{"formula": "O* on Mo(321) with 3.6 pre-adsorbed N(CH3)2* per nm²", "case": "surface cell area 1.11 nm²", "xc": "rev-vdW-DF2", "remark": "this method missed its lab check on clean surfaces", "ΔE_form (ref. H2O(g) and H2(g)) [eV]": -1.75, "ΔΔE_ads vs. clean surface (positive = weaker binding) [eV]": 0.07}
{"formula": "CH2OH adsorbed on Rh(111) precovered with 2.5 Me-amd per nm²", "case": "1.57 nm² cell, Me-amd: N,N'-dimethylacetamidinate", "xc": "optB88-vdW//rev-vdW-DF2", "remark": "the same calculation in rev-vdW-DF2 missed its lab check on clean surfaces", "E_form (ref. CH4(g), H2O(g), H2(g)) [eV]": 0.85}